DFT results

tetragonal Ti4O5 in I4/m, (001) face, 6.2 Å thick film; DFT (r2SCAN); density of states within about 0.2 eV of the Fermi level 0.547 states/eV per atom
orthorhombic MoWVGe6 in Fmm2, (100) face, 9.3 Å thick film; r2SCAN+rVV10; density of states within about 0.2 eV of the Fermi level 0.555 states/eV per atom; spin polarisation near the Fermi level -2.71 %; largest spin moment on one atom 2.304 μB
tetragonal Al3Rh2Mn in P4/mmm; BLYP; density of states within about 0.2 eV of the Fermi level 0.479 states/eV per atom; spin polarisation near the Fermi level -63.13 %; largest spin moment on one atom 1.665 μB
NiBaGe, film, in (001) orientation,, about 8 Å thick, orientation given in the ordered crystal's axes, with tin in place of the outermost germanium; DFT (r2SCAN); density of states within about 0.2 eV of the Fermi level 0.845 states/eV per atom
CrNi4 in I4/m, (110) surface, 11.7 Å film; optB88-vdW; density of states within about 0.2 eV of the Fermi level 1.440 states/eV per atom
monoclinic AgPd3Te in P2_1/m, (010) face, 7.1 Å thick film; WC; density of states within about 0.2 eV of the Fermi level 0.568 states/eV per atom
tetragonal VTa2Si2 in P4/mbm, (100) face, 6.4 Å thick film; DFT (PBEsol); density of states within about 0.2 eV of the Fermi level 1.032 states/eV per atom
tetragonal W2VSi6 in I4/mmm, (110) face, 9.0 Å thick film; DFT (r2SCAN); density of states within about 0.2 eV of the Fermi level 0.581 states/eV per atom